We ran BLYP on tetragonal PtCuAl6 (P4/mmm) (at p = 12 GPa) and found that its near-Fermi-level density of states (DOS, window half-width ≈ 0.2 eV) is 0.337 states/eV per atom.